Calculated properties

bare amorphous HfO2 surface, etch step CH3F(g) → CH3 (on 1 O) + F (on 1 Hf) (CH3F breaking its C-F bond), simulation cell with a 1.19 nm² cross-section parallel to the surface; ωB97M-V//r2SCAN+rVV10 (remark: not checked against measurements; one patch of a glass that a learned potential made); activation barrier (from the adsorbed state): 1.13 eV; transition-state energy (relative to the separated reactants): 0.05 eV; reverse barrier: 2.01 eV
amorphous Al2O3 with 7.2 OH/nm², reaction [C5H7O2]* + Mo(C6H6)2 → [C5H7O2]Mo(C6H6)* + C6H6 at a full inhibitor layer of acetylacetone (enol) (bound by Hacac + OH* → C5H7O2* + H2O; 3.6 per nm²), less one molecule per cell,, cell footprint 1.11 nm²; r2SCAN+rVV10 (remark: not checked against measurements; a lower path may exist; an unconfirmed saddle; one patch of a glass that a learned potential made; the slab has a lower form); activation barrier (from the adsorbed state): 2.32 eV
Si(111), with one H on each top Si atom, etch step (*Si)SiH2(OH) + HCl(g) → *SiH + SiH2Cl(OH)(g) (HCl breaking the last Si-Si back bond), 1.15 nm² cell; r2SCAN+rVV10 (remark: this method missed its lab check on barriers); activation barrier (from the adsorbed state): 1.39 eV; transition-state energy (relative to the separated reactants): 1.07 eV; reverse barrier (from the adsorbed products): 2.11 eV
hydroxylated (101) surface of α-cristobalite SiO2, 4.9 OH nm⁻², all single silanols, reaction Sn-O-H* + Hf(NMe2)4 → Sn-O-Hf(NMe2)3* + HNMe2 (next cycle's ligand exchange; following O-H* + SnCl4 → O-SnCl3* + HCl and then O-SnCl3* + H2O → O-SnCl2(OH)* + HCl and then O-SnCl2(OH)* + H2O → O-SnCl(OH)2* + HCl and then O-SnCl(OH)2* + H2O → O-Sn(OH)3* + HCl; the grafted Sn is bonded to one O and one OH of the surface), cell cross-section 1.63 nm² parallel to the surface; HSE06-D3(BJ)//r2SCAN+rVV10 (remark: r2SCAN+rVV10 missed its lab check on barriers; a lower path may exist; other bonds change too); activation barrier (from the adsorbed state): 0.32 eV; transition-state energy (relative to the separated reactants): -2.08 eV; reverse barrier (from the adsorbed products): 0.95 eV; overall barrier (largest rise from any state to a later one, desorption included): 1.51 eV
amorphous Si3N4 surface with 4.3 NH2 nm⁻² and 4.3 NH nm⁻², reaction NH2* + PhSH → SPh* + NH3 (PhSH = benzenethiol), cell footprint 1.16 nm²; optB88-vdW//r2SCAN+rVV10 (remark: r2SCAN+rVV10 missed its lab check on barriers; a lower path may exist; its edge-sharing tetrahedra may be unusually reactive; one patch of a glass that a learned potential made; the slab has a lower form); activation barrier (from the adsorbed state): 0.95 eV; transition-state energy (relative to the separated reactants): 0.04 eV
clean 2-layer Ge/Si(001)-2×1, reaction SiH4(g) → SiH3* + H* (dissociative adsorption) at the two atoms of one dimer (bare Ge and bare Ge), cell cross-section 2.36 nm² parallel to the surface; rev-vdW-DF2//r2SCAN+rVV10 (remark: r2SCAN+rVV10 missed its lab check on barriers); activation barrier (from the adsorbed state): 0.76 eV; transition-state energy (relative to the separated reactants): 0.48 eV; reverse barrier: 1.64 eV; overall barrier (largest rise from any state to a later one): 0.76 eV
InAs(110) clean surface, reaction Sb (adatom) + As (top layer) → Sb (top layer) + As (adatom) (an adatom's exchange into the top layer), cell cross-section 1.57 nm² parallel to the surface; r2SCAN+rVV10 (remark: not checked against measurements; a lower path may exist); activation barrier: 0.90 eV; reverse barrier: 0.52 eV
bare W(110), reaction SiPh(OMe)3 → SiPh(OMe)2* + OMe* (SiPh(OMe)3 = trimethoxy(phenyl)silane), 1.13 nm² cell; rev-vdW-DF2//r2SCAN+rVV10 (remark: r2SCAN+rVV10 missed its lab check on barriers; crowded by its periodic images); activation barrier (from the adsorbed state): 0.59 eV; transition-state energy (relative to the separated reactants): -3.45 eV
bixbyite-structure In2O3(111) surface hydroxylated with 3.4 bridge-bonded OH per nm², reaction O-H* + ZnCl2 → O-ZnCl* + HCl (first ligand exchange), cell cross-section 1.78 nm² parallel to the surface; ωB97M-V//r2SCAN+rVV10 (remark: r2SCAN+rVV10 missed its lab check on barriers); activation barrier (from the adsorbed state): 2.24 eV; transition-state energy (relative to the separated reactants): -0.17 eV; reverse barrier (from an intermediate): 0.52 eV; overall barrier (largest rise from any state to a later one, desorption included): 2.42 eV
otherwise clean (10-10)-oriented GaN surface, reaction CH3* + H* → CH4(g) (recombinative desorption) at two bonded surface atoms (Sc-CH3 and N-H), cell cross-section 1.32 nm² parallel to the surface; rev-vdW-DF2//r2SCAN+rVV10 (remark: r2SCAN+rVV10 missed its lab check on barriers); activation barrier: 0.87 eV
amorphous Ta2O5 with 4.7 OH per nm², reaction RuCp2 → Ru(C5H5)* + C5H5* (RuCp2 = bis(cyclopentadienyl)ruthenium), 1.27 nm² cell; rev-vdW-DF2//r2SCAN+rVV10 (remark: r2SCAN+rVV10 missed its lab check on barriers; one patch of a glass that a learned potential made; the saddle may be that of another motion; the slab has a lower form); activation barrier (from the adsorbed state): 2.51 eV; transition-state energy (relative to the separated reactants): 1.54 eV
(2×1)-reconstructed Ge(100) surface with each dimer atom capped by a single H, etch step (*Ge)2(*GeH)GeH + HF(g) → (*Ge)2(*GeH)GeF + H2(g) (HF replacing H), computational cell spanning 1.28 nm² in the surface plane; rev-vdW-DF2//r2SCAN+rVV10 (remark: r2SCAN+rVV10 missed its lab check on barriers); activation barrier (from the adsorbed state): 1.29 eV; transition-state energy (relative to the separated reactants): 1.09 eV; reverse barrier (from the adsorbed products): 1.55 eV
clean (100)-oriented TiN surface, reaction [C2H3O2]* + Mo(NtBu)2(NMe2)2 → NMe2* + [C2H3O2]Mo(NtBu)2(NMe2)* (Mo(NtBu)2(NMe2)2 = bis(tert-butylimido)bis(dimethylamido)molybdenum) at a full inhibitor layer of acetic acid (bound by AcOH → C2H3O2* + ½ H2; 5.6 per nm²), cell footprint 1.78 nm²; rev-vdW-DF2//r2SCAN+rVV10 (remark: not checked against measurements; from a constrained structure, not a true saddle; its electronic state is in doubt); activation barrier (from the adsorbed state): 4.21 eV
amorphous TiO2 with 4.1 OH/nm², reaction C4H12NSi* + H2 → C4H13NSi + H* at a full inhibitor layer of bis(dimethylamino)dimethylsilane (bound by SiMe2(NMe2)2 + H* → SiC4H12N* + C2H7N; 2.0 per nm²), cell footprint 1.46 nm²; rev-vdW-DF2//r2SCAN+rVV10 (remark: r2SCAN+rVV10 missed its lab check on layers' densities and losses; one patch of a glass that a learned potential made; the saddle covers only part of the step); activation barrier (from the adsorbed state): 2.06 eV; transition-state energy (relative to the separated reactants): 2.02 eV
bare Ru(0001) surface, reaction TiCl4 → TiCl3* + Cl* at a full inhibitor layer of acetic acid (bound by AcOH → C2H3O2* + ½ H2; 7.6 per nm²), cell footprint 1.57 nm²; rev-vdW-DF2//r2SCAN+rVV10 (remark: not checked against measurements; the adsorbed precursor is ionized, so this holds only at about one per cell; the inhibitors move aside, over an unknown barrier); activation barrier (from the adsorbed state): 2.38 eV
H-covered GaN(0001), reaction AlCl3(g) + H* → AlCl2* + HCl(g) (exchange with a surface group; the molecule's Cl atom bonds to the surface group's H atom, and the rest of the molecule stays on the surface) at a surface Ga atom, H on three top atoms in four, 1.05 nm² cell; HSE06-D3(BJ)//r2SCAN+rVV10 (remark: not checked against measurements); activation barrier (from an intermediate): 1.33 eV; transition-state energy (relative to the separated reactants): -0.94 eV; reverse barrier (from an intermediate): 1.05 eV; overall barrier (largest rise from any state to a later one, desorption included): 1.99 eV
bare Cu(111) surface, reaction Ru(chd)(CO)3 → Ru(chd)(CO)2* + CO* (Ru(chd)(CO)3 = tricarbonyl(1,3-cyclohexadiene)ruthenium), cell footprint 0.88 nm²; optB88-vdW//r2SCAN+rVV10 (remark: r2SCAN+rVV10 missed its lab check on barriers; a lower, reacted state exists); activation barrier (from the adsorbed state): 0.19 eV
amorphous Si2N2O with surface coverages of 1.7 nm⁻² for NH2, 3.4 nm⁻² for OH and 3.4 nm⁻² for NH, reaction O-H* + SiH3Cl → O-SiH3* + HCl, cell footprint 1.18 nm²; optB88-vdW//r2SCAN+rVV10 (remark: r2SCAN+rVV10 missed its lab check on barriers; its edge-sharing tetrahedra may be unusually reactive; one patch of a glass that a learned potential made; the slab has a lower form); activation barrier (from the adsorbed state): 0.67 eV; transition-state energy (relative to the separated reactants): 0.17 eV
clean GaN(11-20), reaction Al (adatom) + Ga (top layer) → Al (top layer) + Ga (adatom) (an adatom's exchange into the top layer), 1.14 nm² cell; r2SCAN+rVV10 (remark: not checked against measurements; its electronic state is in doubt); activation barrier: 1.29 eV; reverse barrier: 3.01 eV
hydroxylated monoclinic ZrO2(-111) with 4.5 bridging OH nm⁻², reaction O-H* + HfCp(OMe)3 → O-Hf(C5H5)(OMe)2* + MeOH (HfCp(OMe)3 = (cyclopentadienyl)trimethoxohafnium), cell footprint 1.33 nm²; optB88-vdW//r2SCAN+rVV10 (remark: r2SCAN+rVV10 missed its lab check on barriers; a lower path may exist; includes a rearrangement of the surface); activation barrier (from the adsorbed state): 1.05 eV